First-principles data

BaCdB2O5 (C2), on the lattice of BaMgB2O5
functional: r²SCAN
lowest zone-center optical phonon frequency (negative if imaginary): 34.30 cm^-1
average high-frequency dielectric constant: 3.062
orientationally averaged refractive index in the long-wavelength limit: 1.750

InGaAl4N3P3 (Cm), +1.5% uniaxial strain along [100]
functional: r²SCAN
lowest zone-center optical phonon frequency (negative if imaginary): 97.33 cm^-1

Ir1 Mg1 Ru1 Ti1 (F-43m), -1% biaxial strain parallel to (111)
functional: PBEsol
lowest zone-center optical phonon frequency (negative if imaginary): 162.0 cm^-1

CaPbF6 (Fm-3m), at 4 GPa
functional: SG4
lowest zone-center optical phonon frequency (negative if imaginary): -78.48 cm^-1
average high-frequency dielectric constant: 2.073
orientationally averaged refractive index in the long-wavelength limit: 1.440
signed birefringence (nε − nω): 0.000

Al1 N5 Sc2 Y2 (R-3m)
functional: PET-OMat-S (machine-learned potential)
lowest zone-center optical phonon frequency (negative if imaginary): 86.39 cm^-1

Ag5 Co1 (P4/mmm)
functional: MACE-MPA-0 (machine-learned potential)
lowest zone-center optical phonon frequency (negative if imaginary): 51.20 cm^-1

Co2 Fe1 La1 (R-3m)
functional: SevenNet-0 (machine-learned potential)
lowest zone-center optical phonon frequency (negative if imaginary): 41.12 cm^-1

Cu2 Ga2 S5 (P-3m1), lattice parameters set to Mn2Ga2S5 values
functional: rVV10
lowest zone-center optical phonon frequency (negative if imaginary): -86.34 cm^-1

S3 Se1 Te1 Zn5 (R3m), +1.5% biaxial strain parallel to (10-10)
functional: Stillinger-Weber (force field)
lowest zone-center optical phonon frequency (negative if imaginary): 41.78 cm^-1

Ag1 Ba2 Cu1 N1 (P4/mmm)
functional: HSE06
lowest zone-center optical phonon frequency (negative if imaginary): 49.91 cm^-1

Ag1 Cu1 Pb1 Se4 Zn1 (I-4)
functional: r²SCAN
lowest zone-center optical phonon frequency (negative if imaginary): 41.26 cm^-1
Tr(κL)/3 at 300 K: 2.572 W/(m K)
κL (⊥ c, 300 K): 2.537 W/(m K)
c-axis lattice thermal conductivity at 300 K: 2.642 W/(m K)
average lattice thermal conductivity of the isotopically pure crystal at 300 K: 2.582 W/(m K)

Al3 Mn1 Rh2 (P4/mmm)
functional: HSE06
lowest zone-center optical phonon frequency (negative if imaginary): 111.4 cm^-1

Cu2 Si1 (Fm-3m)
functional: LDA
lowest zone-center optical phonon frequency (negative if imaginary): 172.0 cm^-1

Cl2 H5 N1 (Imm2), at p = 2 GPa
functional: rVV10
lowest zone-center optical phonon frequency (negative if imaginary): 108.9 cm^-1

Br4 Cd1 Rb2 (I4/mmm)
functional: MACE-MPA-0 (machine-learned potential)
lowest zone-center optical phonon frequency (negative if imaginary): 10.70 cm^-1

Ir1 Si1 Ta1 (F-43m), under uniaxial strain of -1.5% in the [111] direction
functional: PBEsol
lowest zone-center optical phonon frequency (negative if imaginary): 202.1 cm^-1